Simulation summary

rev-vdW-DF2 run on reaction Al(acac)I2* → Al(acac)I* + I* on Al/Cu-terminated η2-CuAl(001) (axes b < c < a), acac: acetylacetonate finished: Al-I distance in the transition state (breaking bond) = 2.69 Å, magnitude of the transition state's imaginary frequency (rigid slab) = 24 cm-1, net Bader charge on the adsorbate in the transition state = -1.76 e, zero-point correction to the forward barrier = 0.00 eV
DFT-PBEsol run on TiN (space group Fm-3m), ordered alloy with oxygen at a site fraction x = 1/8 on the nitrogen sublattice, neutral Ti8N7O cell of symmetry Fm-3m, in tension along [100], other stresses relaxed (remark: not checked against measurements; earlier instabilities weren't tested; the pure host has one before its peak) finished: ideal tensile strength (first peak of the true stress) = 30.8 GPa, engineering tensile strain at the peak stress = 12.5 %, change in the ideal tensile strength from the pure host's = -7.4 %
r2SCAN+rVV10 run on β-Si3N4(0001) surface with 6.0 NH2/nm² and 6.0 NH/nm², reaction N-Ta(NH2)2(NMe2)2* + NH3 → N-Ta(NH2)3(NMe2)* + HNMe2 (co-reactant's ligand exchange; following N-H* + Ta(NMe2)5 → N-Ta(NMe2)4* + HNMe2 and then N-Ta(NMe2)4* + NH3 → N-Ta(NH2)(NMe2)3* + HNMe2 and then N-Ta(NH2)(NMe2)3* + NH3 → N-Ta(NH2)2(NMe2)2* + HNMe2; the grafted Ta is bonded to one NH of the surface), in-plane supercell area of 1.50 nm² (remark: charges from the smooth valence density) finished: Bader charge of the reacting Ta atom at the transition state = 2.70 e, Bader charge of the reacting H atom at the transition state = 0.50 e
PBE0-D3(BJ)//ωB97X-D3(BJ) run on the gas-phase dissociative ionization e⁻ + TeH(NEt2) → Te(NEt2) + H⁺ + 2 e⁻ (remark: not checked against measurements) finished: thermochemical threshold energy at 0 K = 16.04 eV
hybrid DFT (HSE06) run on V_Si with 2 H atoms added, near the interface of HfO2 on Si(001), 3.1 Å deep in Si, interface 1, top HfO2/Si(001) interface (remark: one site in one model; not checked against measurements) finished: binding energy (positive if bound) relative to 2 separate atoms of interstitial H 7.9 Å into the Si (Fermi level at the CBM of Si) = 3.84 eV
rev-vdW-DF2 run on layer of atomic O on the Si-terminated hexagonal MoSi2(10-11) surface, 5.6 × 10¹⁴ O atoms/cm² (remark: this method missed its lab check on pure metals) finished: mean adsorption energy per O atom (O taken from gaseous H2O minus H2, negative if exothermic) = -1.20 eV
dielectric-dependent range-separated hybrid r2SCAN run on Zn on In's site beside a vacancy of Se in free-standing monolayer InSe finished: most stable charge with Fermi level in mid gap = 0.00 e, highest stable charge = 1 e, lowest stable charge = -1 e
LAK ΔSCF on r2SCAN geometries run on amorphous Ga2O3, Ga atom (with a share of the trapped electrons; neighbours O at 1.91, 1.91 and 1.92 Å; nearest metal Ga at 2.53 Å; 1.49 Å from the defect) at an O vacancy with one H 3.0 Å away (charge -1; as H on metal; the missing O was bonded to 3 Ga; the metals nearest to the vacant site are Ga at 1.5 Å, Ga at 1.8 Å, Ga at 2.3 Å, Ga at 3.2 Å and Ga at 3.5 Å) (remark: not checked against measurements; a learned potential made the glass; metals trap two of the electrons; without the cell's charged background, about 0.2 eV higher per unit of positive charge) finished: core-level Ga 2p binding-energy shift (relative to its element's mean in the defect-free film) = -0.32 eV
r2SCAN with HSE06 band edges run on cubic La2O3 (space group Ia-3), interstitial Ag, in the growth that favours it most, with chemical potentials relative to the elements of 0 eV for Ag (remark: a lower state may be missing; not checked against measurements) finished: formation energy with Fermi level at valence band top (charge +3) = -1.67 eV, formation energy with Fermi level at valence band top (charge +2) = -1.03 eV, formation energy with Fermi level at valence band top (charge +1) = -0.14 eV, formation energy with Fermi level at valence band top (charge 0) = 3.98 eV, formation energy with Fermi level at valence band top (charge -1) = 7.71 eV, formation energy with Fermi level in mid gap = 2.32 eV
hybrid DFT (HSE06) run on monoclinic ZrO2, Be dopant on a Zr site, M_tot = 0 μ_B at q = 0, M_tot = 1 μ_B at q = -1, metastable state at q = -1 (remark: it has rearranged away from the named sites; the same atoms are lower as another defect; one charge is never the lowest (negative U); one vibration describes it poorly; from an extrapolated curve; such values missed their lab check) finished: Huang Rhys factor (charge 0, from the geometry of charge -1) = 29, Huang Rhys factor (charge -1, from the geometry of charge 0) = 92
HSE06//r2SCAN+rVV10 run on Ge(100)-(2×1) with each dimer capped by two Cl, one per atom, plus 1.6 adsorbed O per nm², surface area of 1.28 nm² per cell (remark: a rebuilt layer, which a real surface needn't reach; r2SCAN+rVV10 missed its lab check on level shifts) finished: highest occupied level of the slab's upper half (relative to vacuum) = -6.67 eV, lowest unoccupied level of the slab's upper half (relative to vacuum) = -4.98 eV
DFT (r2SCAN) run on a-In-Ga-O (cation ratio In:Ga = 3:1), O atom (bonded to 1 In and 2 Ga at 1.86 to 2.24 Å), pristine structure from quench run 6 (remark: such values missed their lab check; a learned potential made the glass) finished: quadrupole coupling C_Q of ¹⁷O = 3.84 MHz, field-gradient asymmetry η = 0.45
r2SCAN+rVV10//rev-vdW-DF2 run on HCOO_ad on the molybdenum (321) facet already bearing Cp ligands at a surface density of 2.4 nm⁻², in-plane cell area 1.67 nm² (remark: the same calculation in rev-vdW-DF2 missed its lab check on clean surfaces; the layer has a lower arrangement that the search missed; the clean surface's cell may differ in width) finished: change in adsorption energy from the clean surface (positive if weaker) = 0.07 eV
optB88-vdW//rev-vdW-DF2 run on the reaction Ir(CH2CHCHCH2)(Cp)* → Ir(cyclo[CCHCHCHCH])(CH2CHCHCH2)* + H* on Ir(111) precovered with 7.4 O per nm², 1.61 nm² cell (remark: the same calculation in rev-vdW-DF2 missed its lab check on clean surfaces' barriers; any barrier to entering the layer is left out) finished: energy of the transition state relative to the gas-phase reactant = -0.78 eV
r2SCAN+rVV10 run on Ru(0001)-(2×2) with 0.25 ML of O in hcp sites, C atom (bonded to H, 2 C and Mo, and to Ru of the surface) of intact adsorbed Mo(C6H6)2, adsorbed at a surface density of 0.99 × 10¹⁴ per cm² (remark: partly dissociated, with a bond stretched by over 18%; at best metastable, as a reacted form is lower; a bond of the surface opens) finished: bond length C-H = 1.16 Å, shortest bond length C-C = 1.44 Å, longest bond length C-C = 1.45 Å, bond length C-Mo = 2.20 Å, bond length C-Ru (to the surface) = 2.45 Å, height above the adsorbate-free surface's top heavy atom = 1.4 Å
r2SCAN+rVV10 run on BiSbTe3 (space group P2/m), As dopant on a Te site, ordered alloy, site 2n, 1 × Sb + 2 × Bi at ⟨d⟩ = 3.04 Å finished: Bader charge of the As atom (defect charge -1) = -0.49 e